{"formula": "interface model of monoclinic HfO2(001) on a-SiO2", "case": "Hf atom (bonded to 6 O at 2.00 to 2.25 Å; 2.3 Å from the defect's centre; 4.0 Å into the monoclinic HfO2 from the interface) at an O vacancy (charge +2; 5.9 Å into the monoclinic HfO2 from the interface) in a stack", "xc": "PBEsol ΔSCF on HSE06 geometries", "remark": "atoms' shifts narrowly missed their lab check; one small model of the interface; the frozen core made Hf's shifts 21% too large in test molecules", "EB(Hf 4f) − mean EB(Hf 4f, interior of defect-free monoclinic HfO2) [eV]": 0.52, "Hf 4f initial-state BE shift relative to the average for atoms inside pristine monoclinic HfO2 [eV]": 0.49, "final-state contribution to the Hf 4f core-level shift relative to the average line inside defect-free monoclinic HfO2 [eV]": 0.03}